Computed values

Task: estimate the PBEsol ΔSCF on r2SCAN+rVV10 geometries result for a surface Ir atom (bonded to 9 Ir, and to F of the adsorbate; 1.3 Å below the adsorbate-free surface's top heavy atom) beside intact adsorbed hexafluorobutadiene on O-covered Ir(111) (0.25 ML, fcc sites, 2×2) (adsorbate coverage of 0.98 per nm²) (remark: its lab check passed, but had no case like this; at best metastable, as a reacted form is lower; a bond of the surface opens).
Answer: Ir 4f7/2 binding energy (referenced to the Fermi level, calibrated to one measured line) 60.58 eV and Ir 4f7/2 binding energy shift relative to the substrate peak -0.23 eV